Calculated properties

Q: What does PBEsol give for the (100) surface of BaPd2Sb2 in P4/nmm (9.4 Å film)?
A: The work function is 3.83 eV.

Q: What does PBEsol+SOC give for H2NiC2N4 in Pnnm?
A: The largest spin moment on one atom is 1.466 μB and the largest orbital moment on one atom, in size is 0.108 μB.

Task: estimate the rev-vdW-DF2 result for a film with its surfaces parallel to the (010) planes of YLuO4 (about 7 Å thick (on the ordered crystal's own axes), with La for the outermost Lu).
Answer: ionization energy 4.04 eV

Task: estimate the PET-OMat-S (machine-learned potential) result for AgPSe in Pnma.
Answer: elastic Debye temperature 185.7 K